Simulation summary

the gas-phase dissociative electron attachment e⁻ + GaMe(NMe3) → Ga(NMe3) + CH3⁻ by CCSD(T)//ωB97X-D3(BJ) (remark: not checked against measurements) => reaction threshold energy from thermochemistry at 0 K 2.60 eV
gas-phase reaction In(tBu)3 → InH(tBu)2 + Me2C=CH2 by ωB97M(2)//PBE0-D3(BJ) (remark: not checked against measurements) => reaction enthalpy ΔHr at T = 298 K 74.4 kJ/mol
single S atom on freestanding pristine hexagonal 2L-SiO2, at the transition state for passing through by HSE06-D3(BJ) on r²SCAN+rVV10 geometries => net spin moment 2 μB, calculated E_LUMO − E_HOMO at Γ (84 sheet atoms per periodic cell) 2.69 eV
amorphous ternary oxide containing indium and zinc in a mole ratio of 1 to 1, Zn atom (neighbours O at 1.93, 1.95 and 1.97 Å; nearest metal Zn at 2.74 Å; 1.89 Å from the defect) at an O vacancy (charge +1; the missing O was bonded to 1 In and 2 Zn; nearest metals Zn at 1.7 Å, Zn at 1.9 Å, In at 2.1 Å, Zn at 3.4 Å and Zn at 3.5 Å) by r2SCAN (remark: not checked against measurements; a learned potential made the glass; the isotropic part lacks core polarization; this form is never the stable one in HSE06) => ⁶⁷Zn isotropic hf coupling 109 MHz, principal ⁶⁷Zn hyperfine coupling constant of smallest magnitude 102 MHz, ⁶⁷Zn hyperfine principal value (intermediate in magnitude) 102 MHz, ⁶⁷Zn hyperfine tensor eigenvalue of greatest magnitude 123 MHz
clean α-Al2O3(0001), Cl atom (bonded to Ta; Cl-Ta 2.36 Å) of intact adsorbed TaCl5, coverage 0.73 per nm² by r²SCAN+rVV10 => vertical offset Δz from the highest non-H atom of the pre-adsorption surface 2.3 Å
(Mg_Ga + Hf_Ga) pair at the 180° (10-10) DW in wz-GaN, the zigzag inversion boundary IDB*, charge 0, defect at (0.333, 0.667, 0) and (-0.333, 0.333, -0.5) of the non-polar parent's cell, one defect per 99 Å² of wall by LDA on r²SCAN+rVV10 geometries (remark: not checked against measurements) => defect energy offset between the two domains, magnitude 0.021 eV
4H-silicon carbide, N-F pair (NC–FC), 4H polytype, charge +1, spin 1/2, on the hexagonal site of C and the quasi-cubic site of C, about C1 symmetry, nucleus: Si with 3 C at 1.87 to 1.99 Å, 3.11 Å from the atom with the most spin by HSE06 (remark: this charge is never the stable one) => Voronoi spin population of the atom 0.061 electrons, spin-up minus spin-down s occupation in the atom's PAW sphere -0.005 electrons, local p-channel spin population (PAW-sphere projection) -0.003 electrons, d-projected spin magnetization within the atom's PAW sphere 0.016 electrons
Rh(acac)(CO)2 adsorbed on Rh(111) precovered with 1.3 acac per nm², 1.57 nm² cell, acac: acetylacetonate by rev-vdW-DF2 => maximum Rh–C bond distance in the adsorbate 2.03 Å
antipolar orthorhombic (Pbca) Hf0.5Zr0.5O2 with Mo on 12.5% of the cation sites and compensating vacancies on 6.25% of the cation sites, stress-free, one quasi-random Zr14Hf12Mo4O64 cell by r²SCAN+rVV10 (remark: not checked against measurements) => E − E_Pca2_1 0.8 meV per formula unit
H interstitial in amorphous In-Zn-O (In:Zn = 5:1), 174-atom sample no. 4, Fermi level at the conduction band minimum, against ½H2 by r2SCAN (remark: a learned potential made the glass; not checked against measurements; the trap may ionise in a larger cell; includes a lasting rearrangement of the glass) => minimum formation energy across sites in the -1 charge state (O–H configuration with two electrons trapped nearby) 0.00 eV
wurtzite AlN co-doped with Mg (25% of cation sites) and V (12.5% of cation sites), stress-free, one quasi-random Al30Mg12V6N48 cell by LDA (remark: the same calculation in r2SCAN+rVV10 missed its lab check; the gap is narrow, which makes responses unsure) => electromechanical coupling coefficient k_t² 11.9 %
amorphous InGaZnO_x (In/Ga/Zn molar ratio 4/1/1), O vacancy holding one H (charge 0; as H on metal; the missing O was bonded to 3 In and 1 Ga; nearest metals In at 1.8 Å, In at 1.9 Å, In at 2.5 Å, In at 3.3 Å and In at 3.4 Å) by r2SCAN (remark: not checked against measurements; a learned potential made the glass; it may ionize in a larger cell; this form is never the stable one in HSE06) => rms width of the whole ESR spectrum from In, Ga and H hyperfine coupling 243.0 mT, root-mean-square width of the entire electron spin resonance spectrum arising from indium, gallium and hydrogen hyperfine interactions (neglecting the nucleus that broadens it most) 163.7 mT, spin delocalization (participation ratio, fraction of the ~170-atom cell) 0.059
gas-phase dissociative ionization e⁻ + GaH2Ph → GaH2⁺ + Ph + 2 e⁻ by ωB97M-V//ωB97X-D3(BJ) (remark: not checked against measurements) => reaction threshold energy from thermochemistry at 0 K 10.67 eV
CH2N_ads on molybdenum (321) by rev-vdW-DF2 (remark: this method missed its lab check) => E_form (ref. CH4(g), NH3(g), H2(g)) -0.36 eV
vapor-phase conversion of MoBr4 and AlH3 into MoHBr3 and AlH2Br by exchange of ligands by PBE0-D3(BJ)//ωB97X-D3(BJ) (remark: not checked against measurements; the saddle lies below the separated products; part of the path wasn't followed, so the barrier may be higher) => transition-state enthalpy at 298 K (relative to the separated reactants, triplet path) -68.5 kJ/mol
surface decomposition of SiFI* to SiI* + F* on the Si termination of Mo3Si(110) by rev-vdW-DF2 (remark: this method missed its lab check; a lower path, on which other bonds change too, may exist; the barrier may be too low, as DFT didn't follow the whole path) => barrier height from the adsorbed reactant to the transition state 1.05 eV
gaseous BMeBr, name: bromo(methyl)boron by PBE0-D3(BJ)//ωB97X-D3(BJ) (remark: not checked against measurements) => vertical ionization potential 8.02 eV, EA_v 0.18 eV, adiabatic electron affinity 0.62 eV, anion VDE 1.30 eV
glassy SiO_x at x = 1.5 (Si44O66 structural model), reaction Si-O + HF → Si-F + H-O of one molecule with one Si-O bond, at one 1.63 Å bond picked as typical, with the attacked Si bonded to 3 O and 1 Si, and the leaving O to 2 Si at an angle of 137° to the bond by r²SCAN on r²SCAN+rVV10 geometries (remark: the same calculation in r2SCAN+rVV10 missed its lab check on reaction energies; the glass is a bond-switching model) => overall reaction energy from the free gas molecule and guest-free glass to the product (negative if downhill) 0.48 eV
Zr5Sb3P (P6_3/mcm), r2SCAN structure by r²SCAN with spin–orbit coupling + Boltzmann transport with a constant mean free path (remark: the same calculation in r2SCAN missed its lab check) => Hall carrier concentration nH at 295 K (from the magnitude of the mean RH) 1.01 ×10²² cm⁻³, Hall mobility per nm of mean free path at 295 K 2.97 cm²/(V s)
reaction IrCp(CO)* → Ir(CO)* + (Cp)* on Si-terminated IrSi(011) (axes b < a < c) by harmonic transition-state theory on RPBE//rev-vdW-DF2 => log10 of the forward rate coefficient in s⁻¹ at 200 °C 11.3, log10 of the forward rate coefficient in s⁻¹ at 300 °C 11.6, log10 of the forward rate coefficient in s⁻¹ at 400 °C 11.8, log10 of the reverse rate coefficient in s⁻¹ per surface site at 300 °C, for unit coverages of the reacting species 6.8
LaRu2Al2B (P4/mmm), r2SCAN structure by PBEsol + Boltzmann transport with a constant mean free path (remark: not checked against measurements) => three-axis-averaged transverse orbital Δρ/ρ(0) at Bℓ = 100 T nm (ℓ the mean free path) 1.7 %, three-axis-averaged transverse orbital Δρ/ρ(0) at Bℓ = 1000 T nm (ℓ the mean free path) 61 %, longitudinal Lorentz-force magnetoresistance Δρ/ρ0 (three-axis mean, B × mean free path = 100 T nm) 0.51 %, longitudinal Lorentz-force magnetoresistance Δρ/ρ0 (three-axis mean, B × mean free path = 1000 T nm) 14 %
formation of the neutral complex [Co(CO3)(H2O)4] from [Co(H2O)6]²⁺ and CO3²⁻ with release of 2 H2O in aqueous solution, ligand, in any protonation state: carbonate by PBE0-D3(BJ)/SMD//B3LYP-D4 with 12 explicit outer waters (remark: the same calculation in ωB97M-V/SMD missed its lab check; the method's mean absolute error on like measurements is 2.2 log units) => binding constant expressed as log10 K at 25 °C 9.7
initially bare MgO(100), after replacing 5.7 O per nm² by 2 Cl each, reaction O(surface) + Cl2(g) → 2 Cl(surface) + 1/2 O2(g), 1.41 nm² cell by HSE06//r²SCAN+rVV10 (remark: not checked against measurements; a rebuilt layer, which a real surface needn't reach) => average ΔE of reaction over the coverage range from zero to the present coverage -0.26 eV
zirconium diboride (ZrB2) (P6/mmm), AlB2-type structure by r2SCAN => lattice parameter a 3.168 Å, cell parameter along the c axis 3.551 Å [experimental value: a = 3.17 Å (AlB2 type)]
gas-phase oxidative addition Rh(C2H4)(acac) + Si2H6 → Rh(C2H4)(SiH3)2(acac), acac: acetylacetonate by ωB97X-D3(BJ) (remark: the bond is only partly broken in the product) => Hirshfeld charge of the rhodium atom in the product 0.29 e
transformation of Si(NH2)2(NHSiH3)2 plus H2O into SiH3(NH2) plus Si(OH)(NH2)2(NHSiH3) under aqueous conditions, undissociated molecules at 1 mol/L in pure water, no explicit solvent by LC-ωPBE-D3(BJ)/SMD//B3LYP-D4 (remark: checked against only a few measurements) => Gibbs free energy change for the reaction at 25 °C -33.9 kJ/mol
α-cristobalite SiO2(101) slab with single (Q3) silanols at a coverage of 4.9 nm⁻², C atom (in C3H8ClOSi; bonded to 2 H, C and Si) of the adsorbed product of the step O-Si(nPr)Cl2* + H2O → O-Si(nPr)Cl(OH)* + HCl (earlier: Si(nPr)Cl3 binds at O-H and loses Cl as HCl), coverage 0.61 per nm² by PBEsol ΔSCF on r²SCAN+rVV10 geometries (remark: not checked against measurements; the product may have lower forms) => core-level C 1s binding-energy shift (relative to C bonded to 2 H, C and Si in gaseous Si(nPr)Cl3) -0.69 eV
transition structure for gas-phase silyl-group transfer between MoO2Cl2 and Si2H6 to form MoO2(SiH3)Cl and SiH3Cl, singlet path by ωB97X-D3(BJ) => Mo-Cl distance (breaking bond) 2.52 Å, Mayer bond index of the breaking Mo···Cl bond 0.55, scissile Si–Si bond length 2.76 Å, Mayer bond order of the scissile Si–Si bond 0.29, distance between the Mo and Si atoms of the bond being made 2.53 Å, forming-bond Mo-Si Mayer BO 0.83
electron-attachment-induced cleavage of vapor-phase ZrCl3I into neutral ZrCl3 and the atomic iodine anion by ωB97M-V//ωB97X-D3(BJ) (remark: not checked against measurements) => reaction threshold energy from thermochemistry at 0 K 0.32 eV
Co(0001) with a terrace I coverage of 1.2 nm⁻², etch step *Co + *I → CoI(g) (the Co is an adatom, and takes I from the terrace), 0.84 nm² cell by r²SCAN+rVV10 => transition-state Bader charge of the reacting I atom -0.37 e
Rh(CH2CHCH2)2(CH2CCH2)* → Rh(CH2CHCH2)2* + CH2CCH2* step on Si-terminated RhSi(011), MnP prototype, with b < a < c by RPBE//rev-vdW-DF2 => barrier height from the adsorbed reactant to the transition state 0.73 eV
tantalum- and nitrogen-doped TiO2 anatase (2 Ta in place of titanium and 2 N in place of oxygen in 8 formula units), lowest arrangement found, stress-free, space group P2221, the ideal anatase cell's axes a ≤ b, single domain at 0 K and fixed strain by PBEsol (remark: the same calculation in r2SCAN+rVV10 missed its lab check) => lowest principal static k-value 28.3, intermediate principal static dielectric constant 64.9, largest eigenvalue of the static dielectric tensor 70.1